Relaxed structures from a DFT study of GeH4 adsorbed on 4H-SiC(0001), with one H on each top Si atom

They can include metastable forms and reference structures, such as a clean host or a free molecule. Learned potentials proposed many of the starting structures, and made any amorphous part.

A slab (C48GeH28Si48), relaxed in r2SCAN+rVV10 with the first 36 atoms held:
125
Lattice="10.6518 0 0 -5.3259 9.2248 0 0 0 28" pbc="T T F"
H 0 0 5
H 5.326 0 5
H 2.663 1.537 5
H 7.989 1.537 5
H 0 3.075 5
H 5.326 3.075 5
H -2.663 4.612 5
H 2.663 4.612 5
H 0 6.15 5
H 5.326 6.15 5
H -2.663 7.687 5
H 2.663 7.687 5
C 0 0 6.098
C 5.326 0 6.098
C 2.663 1.537 6.098
C 7.989 1.537 6.098
C 0 3.075 6.098
C 5.326 3.075 6.098
C -2.663 4.612 6.098
C 2.663 4.612 6.098
C 0 6.15 6.098
C 5.326 6.15 6.098
C -2.663 7.687 6.098
C 2.663 7.687 6.098
Si 3.551 0 6.729
Si 8.877 0 6.729
Si 0.888 1.537 6.729
Si 6.213 1.537 6.729
Si -1.775 3.075 6.729
Si 3.551 3.075 6.729
Si 0.888 4.612 6.729
Si 6.213 4.612 6.729
Si -1.775 6.15 6.729
Si 3.551 6.15 6.729
Si -4.438 7.687 6.729
Si 0.888 7.687 6.729
C 3.551 0 8.617
C 8.877 0 8.617
C 0.888 1.538 8.617
C 6.214 1.537 8.617
C -1.775 3.075 8.617
C 3.551 3.075 8.617
C 0.888 4.612 8.617
C 6.214 4.612 8.617
C -1.775 6.15 8.617
C 3.551 6.15 8.617
C -4.438 7.687 8.617
C 0.888 7.687 8.617
Si 0 0 9.246
Si 5.326 0 9.246
Si 2.663 1.538 9.246
Si 7.989 1.538 9.246
Si 0 3.075 9.246
Si 5.326 3.075 9.246
Si -2.663 4.612 9.246
Si 2.663 4.612 9.246
Si 0 6.15 9.246
Si 5.326 6.15 9.246
Si -2.663 7.687 9.246
Si 2.663 7.687 9.246
C 0 0 11.129
C 5.326 0 11.129
C 2.663 1.538 11.13
C 7.989 1.538 11.129
C 0 3.075 11.13
C 5.326 3.075 11.13
C -2.663 4.613 11.13
C 2.663 4.612 11.129
C 5.326 6.15 11.129
C 0 6.15 11.129
C -2.663 7.688 11.13
C 2.663 7.688 11.129
Si 1.776 0 11.764
Si 7.101 0 11.763
Si -0.887 1.538 11.764
Si 4.439 1.538 11.765
Si 1.776 3.075 11.764
Si 7.101 3.075 11.764
Si -0.887 4.613 11.764
Si 4.439 4.612 11.764
Si 1.775 6.15 11.763
Si -3.55 6.15 11.764
Si -0.887 7.688 11.764
Si 4.439 7.688 11.763
C 1.775 0 13.657
C 7.101 0.001 13.655
C -0.887 1.538 13.656
C 4.439 1.538 13.657
C 1.776 3.075 13.657
C 7.102 3.075 13.657
C -0.887 4.613 13.657
C 4.439 4.613 13.656
C 1.775 6.15 13.654
C -3.551 6.15 13.656
C -0.887 7.688 13.657
C 4.439 7.688 13.655
Si 0 0 14.273
Si 5.327 0 14.274
Si 2.663 1.538 14.274
Si 7.989 1.538 14.273
Si 0 3.075 14.273
Si 5.326 3.075 14.273
Si -2.663 4.613 14.273
Si 2.663 4.613 14.273
Si 0.001 6.15 14.273
Si 5.326 6.15 14.273
Si -2.663 7.688 14.274
Si 2.663 7.688 14.267
H 10.65 0 15.764
H 2.663 1.538 15.764
H 7.989 1.536 15.763
H 0 3.075 15.764
H 5.326 3.076 15.764
H -2.663 4.613 15.764
H 2.663 4.617 15.764
H 0.003 6.151 15.764
H 5.324 6.151 15.764
H -2.663 7.687 15.764
H 2.661 7.687 15.756
H 0.004 9.224 15.764
H 4.433 7.653 18.06
H 2.423 9.101 18.207
H 2.185 6.632 18.322
Ge 3.064 7.814 18.703
H 3.215 7.87 20.216
